Calculated properties

[harmonic phonons (r²SCAN+U, with PBEsol+U's Born charges)] cubic V2Mn3Si3O12 (Ia-3d): r2SCAN+U rms vibrational amplitude of O per Cartesian direction at 298 K = 0.08 Å, r2SCAN+U mean vibrational frequency of the oxygen sublattice = 481 cm⁻¹